{"compound": "adsorbate-free Ir(111)", "system": "surface Ir atom (bonded to 9 Ir, and to C and Co of the adsorbate; 0.3 Å above the adsorbate-free surface's top heavy atom; one of 2 alike) beside reacted dicobalt hexacarbonyl tert-butylacetylene (split into C10H9Co2O4 (on Ir), 2 × CO (on Ir) and H (on Ir)), coverage 0.63 per nm²", "method": "r²SCAN on r²SCAN+rVV10 geometries", "remark": "other products may be lower", "ground-state QTAIM charge of Ir [e]": 0.06, "Q_Bader of Ir (final state, incl. core-hole charge) [e]": -0.08}